{"compound": "Zn2SSe", "space_group": "P-4m2", "method": "PBE", "remark": "doubtful: it includes the strain energy of another functional's geometry", "heat of formation [eV atom⁻¹]": -0.76}
{"compound": "LiScSeS", "space_group": "P-6m2", "system": "(1+1) SL", "method": "PET-MAD-S 1.6 (machine-learned potential)", "GH [GPa]": 17.18, "aggregate Young's modulus Y (VRH) [GPa]": 46.85, "C11 [GPa]": 73.23, "C12 [GPa]": 63.41, "C13 [GPa]": 21.57, "C33 [GPa]": 160.7}
{"compound": "PtSSe", "system": "isolated sheet, two monolayers stacked with a 180° twist, selenium above sulfur", "method": "PET-OMat-S+D3(BJ) (machine-learned potential)", "bilayer binding energy [J/m²]": 0.303}
{"compound": "TaNbW2S4Se4", "space_group": "Pm", "system": "(2+2) SL", "method": "r2SCAN", "remark": "doubtful: it includes the strain energy of another functional's geometry", "heat of formation [eV atom⁻¹]": -0.93}
{"compound": "Ta2NbVC4", "space_group": "P-6m2", "system": "1 + 1 superlattice", "method": "r2SCAN", "net magnetization [Bohr magnetons per atom]": 0.35}
{"compound": "GeSb2Se4", "system": "sheet, two layers, parallel, Se over a deeper Se", "method": "rev-vdW-DF2", "computed VBM–CBM gap [eV]": 0.00}
{"compound": "ScInO3", "space_group": "P3m1", "system": "3 + 3 superlattice", "method": "PBEsol", "mean atomic volume [Å³ per atom]": 11.6}
{"compound": "Pb2Sn2TeSSe2", "space_group": "P4/mmm", "system": "(2+2) SL", "method": "r2SCAN", "heat of formation [eV atom⁻¹]": -0.47}
{"compound": "Hf4CN", "space_group": "I-4m2", "method": "PBEsol", "mean atomic volume [Å³ per atom]": 15.7}
{"compound": "HfS2", "system": "sheet, two layers, parallel, S over S", "method": "PBE+D3(BJ)", "ionization energy [eV]": 6.32}
{"compound": "Pt2GeSi", "space_group": "Pmn21", "method": "PBEsol", "electronic DOS in a window of about ±0.4 eV centered on the Fermi energy [states/eV per atom]": 0.269}
{"compound": "AlGaP2", "space_group": "P-4m2", "system": "1 + 1 superlattice", "method": "PBE", "mean atomic volume [Å³ per atom]": 20.9}
{"compound": "YAuGe", "space_group": "P6_3mc", "method": "r2SCAN", "heat of formation [eV atom⁻¹]": -0.94}
{"compound": "LiGaSeS", "space_group": "P2/m", "system": "(1+1) SL", "method": "HSE06", "computed VBM–CBM gap [eV]": 1.69}
{"compound": "MnFe3Ni3Co", "space_group": "Amm2", "system": "(1+1) SL", "method": "PBE", "electronic DOS in a window of about ±0.4 eV centered on the Fermi energy [states/eV per atom]": 1.154, "degree of spin polarisation around EF [%]": -62.35, "highest spin magnetic moment among all atomic sites [μB]": 3.122}
{"compound": "ZnCdSeTe", "space_group": "Pmm2", "system": "3 + 3 superlattice", "method": "PET-OMat-S (machine-learned potential)", "mean atomic volume [Å³ per atom]": 29.7}
{"compound": "Cs2TlInCl6", "space_group": "Fm-3m", "system": "(1+1) SL", "method": "SCAN", "mean atomic volume [Å³ per atom]": 33.6}
{"compound": "MgSiS3", "system": "isolated sheet, bilayer, parallel stacking, S over S", "method": "rev-vdW-DF2", "electronic DOS in a window of about ±0.2 eV centered on the Fermi energy [states/eV per atom]": 0.326, "bilayer binding energy [J/m²]": 0.303}
{"compound": "Y2TlInO2Se2", "space_group": "Pmm2", "system": "(1+1) SL", "method": "PBE", "effective mass of electrons [m₀]": 0.38}
{"compound": "Sn2TeSSe2", "space_group": "Cm", "system": "(1+1) SL", "method": "PBE+D3(BJ)", "electronic DOS in a window of about ±0.4 eV centered on the Fermi energy [states/eV per atom]": 0.226}
{"compound": "Y2TaNbO8", "space_group": "P-4m2", "system": "(2+2) SL", "method": "HSE06@PBE", "computed VBM–CBM gap [eV]": 3.81}
{"compound": "cubic perovskite barium stannate", "method": "PBEsol", "heat of formation [eV atom⁻¹]": -2.31}
{"compound": "Ba2Ag2BiAs", "space_group": "P-6m2", "system": "(1+1) SL", "method": "PBEsol", "crystal density [g cm⁻³]": 7.285, "average nearest-neighbour interatomic distance [angstrom]": 2.992, "lattice parameter a [angstrom]": 4.760, "c [angstrom]": 8.997, "mean nearest-neighbour (NN) distance of arsenic for a coordination number of 3 [angstrom]": 2.748, "mean nearest-neighbour (NN) distance of bismuth for a coordination number of 3 [angstrom]": 2.748}
{"compound": "CuAgPdSn", "space_group": "P2_1", "system": "(2+2) SL", "method": "PBE", "computed VBM–CBM gap [eV]": 0.00}